Simulation summary

Task: estimate the r2SCAN+rVV10 result for AlCrPtSe$_{4}$ [No. 10].
Answer: formation energy -0.74 eV per atom

Task: estimate the r2SCAN+rVV10 result for Ba$_{3}$Sb$_{2}$ [No. 122].
Answer: density 5.01 g/cm³, energy above competing phases -16 meV/atom and cohesive energy 3.75 eV/atom

Task: estimate the DFT (r2SCAN) result for AlN$_{15}$V$_{14}$ [No. 160].
Answer: shear modulus 278.9 GPa and Young's modulus 661 GPa

Q: What does hybrid DFT (HSE06) give for Li2Mg4BiSbTe2 [Cm]?
A: The calculated least direct gap is 1.91 eV.

Q: What does DFT (r2SCAN) give for BCPSi [No. 160]?
A: The volume is 11.2 Å³ per atom.

Q: What does DFT (r2SCAN) give for AlLaSr [No. 139] (remark: the magnetic order is undecided)?
A: The magnetic moment is 0.21 μB per atom.

Task: estimate the DFT (r2SCAN) result for Hf$_{2}$O$_{2}$Pb [No. 139].
Answer: volume 15.8 Å³ per atom

Q: What does DFT (r2SCAN) give for Sc2Tc2O7 [Fd-3m]?
A: The bulk modulus is 209 GPa.

Task: estimate the LDA+U result for AlFeO$_{6}$Rh$_{2}$ [No. 187].
Answer: twist of the spin spiral, by the generalised Bloch theorem 770 ° per nm

Q: What does DFT (r2SCAN) give for ScAlSiO5 [P21/c]?
A: The density is 2.95 g/cm³, the energy above competing phases is 73 meV/atom and the cohesive energy is 6.64 eV/atom.

Q: What does hybrid DFT (HSE06) give for chalcopyrite AlLiTe$_{2}$?
A: The volume is 30.0 Å³ per atom.

Q: What does r2SCAN+U+rVV10 give for CuO$_{3}$Si [No. 2]?
A: The formation energy is -2.14 eV per atom.